Relaxed structures from a DFT study of a free-standing 1.26 nm diameter [111] nanowire of TiN (Fm-3m); 96 atoms per repeat

They can include metastable forms, forms that only their symmetry keeps from distorting, and reference structures, such as a clean host or a free molecule. Many lattices were held, and may come from another functional.

A wire (48 N and 48 Ti atoms), relaxed in PBEsol:
96
Lattice="7.3346 0 0 0 23.1 0 0 -11.55 20.0052" pbc="T F F"
N 6.022 4.056 5.074
N 1.222 5.775 5.109
N 3.758 7.494 5.073
N 3.371 2.406 5.17
Ti 7.027 2.472 5.237
Ti 2.346 4.094 5.227
Ti 4.89 5.775 5.24
Ti 0.099 7.455 5.227
Ti 2.753 9.077 5.237
N 6.409 9.144 5.17
Ti 4.709 3.136 6.405
Ti 5.07 8.414 6.405
N 6.066 1.549 6.532
N 1.136 3.192 6.492
N 3.647 4.927 6.515
Ti 7.296 4.908 6.507
Ti 2.483 6.642 6.507
N 6.133 6.623 6.515
N 1.309 8.358 6.492
N 3.714 10.001 6.533
Ti 2.365 1.66 6.647
Ti 0.08 9.89 6.647
N 3.667 2.321 8.008
Ti 0 2.372 8.038
Ti 2.431 4.078 8.039
N 6.105 4.087 8.05
N 1.222 5.775 8.045
Ti 4.89 5.775 8.018
Ti 0.014 7.472 8.039
N 3.675 7.462 8.05
Ti 2.445 9.178 8.038
N 6.112 9.229 8.008
N 1.268 0.657 8.077
Ti 4.97 0.811 8.116
Ti 4.81 10.738 8.116
N 1.176 10.893 8.078
N 3.964 -0.095 9.501
Ti 0.308 -0.003 9.525
Ti 2.625 1.34 9.516
N 6.199 1.444 9.521
N 1.23 3.24 9.517
Ti 4.904 3.226 9.515
Ti 0 4.933 9.516
N 3.667 4.919 9.508
Ti 2.445 6.617 9.516
N 6.112 6.631 9.508
N 1.215 8.31 9.518
Ti 4.875 8.324 9.515
N 3.58 10.107 9.521
Ti 7.154 10.21 9.516
Ti 2.136 11.553 9.525
N 5.816 11.645 9.501
Ti 4.989 0.799 10.935
Ti 4.791 10.751 10.935
N 1.313 0.647 10.978
Ti 0.039 2.315 10.999
N 3.688 2.331 11.012
Ti 2.445 4.057 10.995
N 6.112 4.08 10.981
N 1.222 5.775 10.991
Ti 4.89 5.775 10.975
Ti 0 7.493 10.995
N 3.667 7.47 10.982
Ti 2.406 9.235 10.999
N 6.092 9.219 11.012
N 1.132 10.903 10.979
N 6.112 1.537 12.449
Ti 2.445 1.651 12.383
N 3.66 4.928 12.44
N 6.119 6.622 12.441
Ti 0 9.899 12.384
N 3.667 10.013 12.45
N 1.202 3.179 12.481
Ti 4.851 3.182 12.501
Ti 7.321 4.923 12.454
Ti 2.459 6.627 12.454
N 1.243 8.371 12.481
Ti 4.928 8.368 12.501
Ti 7.235 2.48 13.846
Ti 2.544 9.07 13.846
Ti 4.889 5.775 13.932
N 3.577 2.366 13.956
N 6.025 4.027 13.995
N 1.222 5.775 13.991
N 3.754 7.524 13.995
N 6.202 9.184 13.956
Ti 2.264 3.979 14.087
Ti 0.18 7.571 14.087
Ti 4.581 3.299 15.246
Ti 7.254 4.927 15.245
Ti 2.525 6.623 15.245
Ti 5.198 8.251 15.246
N 0.926 3.275 15.337
N 1.519 8.276 15.337
N 3.621 4.883 15.398
N 6.158 6.667 15.398

A wire (48 N and 48 Ti atoms), relaxed in r2SCAN:
96
Lattice="7.3346 0 0 0 23.1 0 0 -11.55 20.0052" pbc="T F F"
N 6.019 4.046 5.037
N 3.763 7.504 5.038
N 3.38 2.38 5.135
N 1.223 5.776 5.086
N 6.399 9.171 5.136
Ti 7.02 2.443 5.192
Ti 2.339 4.064 5.171
Ti 4.892 5.775 5.202
Ti 0.11 7.489 5.17
Ti 2.762 9.106 5.192
Ti 4.704 3.102 6.36
Ti 5.077 8.448 6.361
N 6.068 1.519 6.515
N 1.134 3.172 6.462
N 3.645 4.914 6.479
Ti 7.294 4.899 6.458
N 6.137 6.637 6.478
Ti 2.488 6.652 6.459
N 1.312 8.379 6.463
N 3.713 10.03 6.515
Ti 2.352 1.621 6.608
Ti 0.093 9.931 6.609
Ti 0 2.337 8.018
N 3.667 2.28 7.985
Ti 2.431 4.065 8.019
N 6.11 4.082 8.039
N 1.223 5.775 8.028
Ti 4.891 5.775 8.001
Ti 0.016 7.486 8.018
N 3.67 7.468 8.039
Ti 2.445 9.213 8.017
N 6.114 9.269 7.985
N 1.267 0.625 8.06
Ti 4.983 0.759 8.102
Ti 4.802 10.791 8.101
N 1.18 10.926 8.06
Ti 0.315 -0.057 9.522
N 3.955 -0.138 9.495
Ti 2.631 1.284 9.508
N 6.201 1.407 9.519
N 1.224 3.228 9.518
Ti 4.904 3.202 9.514
Ti 0 4.932 9.516
N 3.667 4.912 9.505
Ti 2.444 6.618 9.517
N 6.113 6.638 9.504
N 1.221 8.323 9.518
Ti 4.877 8.349 9.514
N 3.581 10.142 9.518
Ti 7.152 10.265 9.508
Ti 2.134 11.606 9.521
N 5.826 11.688 9.495
Ti 4.996 0.735 10.936
Ti 4.787 10.815 10.936
N 1.316 0.61 10.988
Ti 0.041 2.267 11.016
N 3.69 2.292 11.019
Ti 2.444 4.042 11.003
N 6.112 4.066 10.99
N 1.222 5.775 10.998
Ti 4.89 5.775 10.975
Ti 0 7.509 11.004
N 3.667 7.484 10.99
Ti 2.406 9.283 11.016
N 6.09 9.257 11.019
N 1.131 10.94 10.986
Ti 2.443 1.617 12.403
Ti 0 9.934 12.404
N 6.111 1.518 12.461
Ti 4.847 3.145 12.534
N 1.198 3.153 12.511
N 3.664 4.922 12.451
Ti 7.319 4.912 12.476
Ti 2.457 6.639 12.476
N 6.114 6.629 12.452
N 1.244 8.397 12.51
Ti 4.929 8.406 12.534
N 3.667 10.032 12.461
Ti 7.225 2.447 13.903
Ti 2.548 9.103 13.902
N 3.572 2.339 13.982
N 6.022 4.011 14.027
N 1.221 5.775 14.037
Ti 4.89 5.774 13.973
N 3.753 7.539 14.026
N 6.204 9.209 13.984
Ti 2.257 3.957 14.138
Ti 0.182 7.592 14.138
Ti 4.573 3.275 15.293
Ti 7.242 4.913 15.298
Ti 2.533 6.636 15.297
Ti 5.2 8.273 15.293
N 0.935 3.258 15.377
N 3.622 4.882 15.433
N 6.155 6.667 15.434
N 1.508 8.292 15.377

A wire (48 N and 48 Ti atoms, net moment 7.6 μB), relaxed in r2SCAN:
96
Lattice="7.3346 0 0 0 23.1 0 0 -11.55 20.0052" pbc="T F F"
N 3.407 2.387 5.147
Ti 2.315 4.025 5.133
N 6.015 4.055 5.053
N 1.224 5.776 5.101
Ti 0.137 7.527 5.131
N 3.767 7.496 5.054
N 6.375 9.166 5.147
Ti 7.038 2.465 5.193
Ti 4.892 5.776 5.213
Ti 2.742 9.085 5.192
Ti 4.697 3.096 6.357
Ti 5.087 8.455 6.355
N 6.063 1.534 6.523
N 1.136 3.172 6.467
N 3.645 4.905 6.474
Ti 7.3 4.916 6.456
Ti 2.483 6.635 6.457
N 6.138 6.646 6.473
N 1.311 8.38 6.468
N 3.718 10.015 6.523
Ti 2.342 1.601 6.592
Ti 0.105 9.951 6.593
Ti 0 2.328 8.012
N 3.667 2.271 7.98
Ti 2.436 4.063 8.007
N 6.117 4.09 8.047
N 1.223 5.775 8.029
Ti 4.891 5.775 8.017
Ti 0.011 7.488 8.006
N 3.663 7.46 8.048
Ti 2.446 9.223 8.012
N 6.114 9.278 7.98
N 1.271 0.642 8.069
Ti 4.993 0.734 8.093
Ti 4.791 10.814 8.091
N 1.176 10.91 8.069
N 3.927 -0.125 9.495
Ti 0.296 -0.046 9.54
Ti 2.638 1.278 9.505
N 6.198 1.411 9.516
N 1.217 3.239 9.521
Ti 4.899 3.19 9.517
Ti 0 4.935 9.518
N 3.667 4.913 9.505
Ti 2.444 6.614 9.518
N 6.113 6.637 9.505
N 1.228 8.311 9.522
Ti 4.883 8.36 9.517
N 3.582 10.138 9.514
Ti 7.143 10.272 9.506
Ti 2.151 11.596 9.542
N 5.853 11.674 9.494
Ti 5.019 0.683 10.922
Ti 4.757 10.869 10.921
N 1.32 0.628 10.987
Ti 0.034 2.273 11.032
N 3.69 2.283 11.013
Ti 2.443 4.055 10.996
N 6.111 4.065 10.99
N 1.221 5.775 10.998
Ti 4.89 5.775 10.971
Ti 0 7.495 10.996
N 3.667 7.485 10.99
Ti 2.411 9.276 11.032
N 6.089 9.267 11.014
N 1.126 10.921 10.987
Ti 2.442 1.627 12.398
N 3.671 4.924 12.439
N 6.107 6.626 12.439
Ti 0 9.924 12.398
N 6.11 1.531 12.453
Ti 4.852 3.134 12.52
N 1.197 3.153 12.522
Ti 7.324 4.903 12.484
Ti 2.452 6.647 12.483
N 1.246 8.397 12.521
Ti 4.923 8.416 12.52
N 3.667 10.019 12.453
N 3.567 2.35 13.967
Ti 7.198 2.432 13.955
N 6.024 4.016 14.025
N 1.22 5.774 14.048
Ti 4.889 5.775 13.983
N 3.752 7.533 14.025
Ti 2.578 9.117 13.955
N 6.209 9.2 13.967
Ti 2.248 3.955 14.147
Ti 0.191 7.593 14.145
Ti 4.593 3.265 15.274
Ti 7.229 4.909 15.324
Ti 2.544 6.639 15.322
Ti 5.183 8.285 15.274
N 0.959 3.264 15.367
N 3.617 4.882 15.414
N 6.159 6.667 15.416
N 1.482 8.284 15.366
